DFT results

Q: What does SCAN give for antimony trisulfide (space group R-3m)?
A: The effective mass of electrons is 0.19 m0.

Q: What does GGA-PBE give for ordered SnSi1.5Ge0.5C2 (space group P1)?
A: The effective mass of electrons is 0.28 m0.

Q: What does TPSS give for Al4InYN6 (space group Cm)?
A: The effective mass of electrons is 0.28 m0.

Q: What does rev-vdW-DF2 give for GeSb2S2Te2 (space group R3m)?
A: The effective mass of electrons is 0.19 m0.

Task: estimate the GGA-PBE result for cubic scandium fluoride (remark: doubtful).
Answer: effective mass of electrons 1.62 m0

Task: estimate the GGA-PBEsol result for Ni2LuYSb2 (space group P-4m2) (remark: doubtful: the gap is so narrow that the bands may be inverted).
Answer: effective mass of electrons 0.73 m0

Q: What does DFT-LDA give for a nanosheet of ordered InSe0.5S0.5 (space group P-3m1) (1 ML)?
A: The effective mass of electrons is 0.20 m0.

Q: What does DFT-LDA give for a nanosheet of As2Si3O9 (space group P6_3/m) (1 ML)?
A: The effective mass of electrons is 8.70 m0.

Q: What does GGA-PBEsol give for GaIn5As2P4 (space group P1)?
A: The effective mass of electrons is 0.03 m0.

Task: estimate the r²SCAN result for ordered Al0.2Ga0.8As0.2Sb0.8 (space group Cm).
Answer: effective mass of electrons 0.04 m0

Task: estimate the WC result for Ga2BAl3As6 (space group P31m).
Answer: effective mass of electrons 0.08 m0

Task: estimate the GLLB-SC result for Bi2SeSCl2 (space group Pmc2_1).
Answer: effective mass of electrons 0.70 m0